Calculations on Pnma Ni2Si(001) on Pnma Sr2Si(100) with r2SCAN+rVV10 yield a closest atomic contact across the interface of 2.33 Å and an interface dipole barrier of 2.73 eV.
Calculations on Fm-3m CoSi2(110) on Pnma Ca3SiO(001) with r2SCAN+rVV10 yield a closest atomic contact across the interface of 2.45 Å and an interface dipole barrier of 3.06 eV.
With DFT-r2SCAN, we obtain for the Y impurity in Ir at T = 450 K a grain-boundary segregation free energy ΔG_seg of -1.649 eV, a segregation energy at the most favorable site of -2.069 eV and an excess volume per solute atom of 8.171 Å^3.
Calculations on LaSi deposited on β-Ga2O3(001) with DFT-r2SCAN yield a specific interface energy γ_i of -3.23 J/m².